formula, system, functional, remark, result
B1-MgO/B1-ZnO (110) superlattice, "2 and 1 cation planes in turn, stress-free, space group Immm, pseudocubic axes a ≤ b", PBEsol on r2SCAN+rVV10 geometries, not checked against measurements, mean Born effective charge of Mg along a 2.04 e; mean Born effective charge of Mg along b 2.04 e; mean Born effective charge of Mg along c 1.99 e; mean Born effective charge of Zn along a 2.21 e; mean Born effective charge of Zn along b 2.21 e; mean Born effective charge of Zn along c 2.35 e
Ir atom dissolved interstitially in amorphous Hf2Si2O5N2, "charge state q = +2, lowest-energy site per supercell, averaged over supercells", r2SCAN meta-GGA, a learned potential made the glass, Bader charge of Ir 0.70 e; net spin moment 1 μB
hydroxylated hexagonal La2O3(0001) (10.0 OH/nm²), "O atom (in C4H10AlO; bonded to C and Al, and to La of the surface; accepting 2 H bonds from O) of the adsorbed product of the step O-H* + AlMe2(OiPr) → O-AlMe(OiPr)* + CH4, 0.83 nm⁻² coverage", PBEsol ΔSCF on r2SCAN+rVV10 geometries, "not checked against measurements; one of several forms of this termination; the surface is metastable, as it has a lower form; the product may have lower forms; a little less sure, as it converged slowly", core-level O 1s binding-energy shift (relative to O bonded to C and Al in gaseous AlMe2(OiPr)) -1.80 eV
the reaction Rh(hfac)(CO)2* → Rh(hfac)(CO)* + CO* on Rh(211) precovered with 5.6 Al per nm², "1.78 nm² cell, hfac: hexafluoroacetylacetonate", harmonic transition-state theory on RPBE//rev-vdW-DF2, "may be too fast, as any rise to the separated fragments isn't counted", log10 of the reaction probability per collision from the gas (300 °C) 0.0